Q: What does DFT-PBEsol give for a neutral Cd vacancy (site 1 of 3) in Cd5ZnS3Se3 (space group R3) (24-atom cell) (remark: doubtful)?
A: The net magnetic moment of the simulation cell (spin only) is 0.499 μB and the highest spin magnetic moment among all atomic sites is 0.107 μB.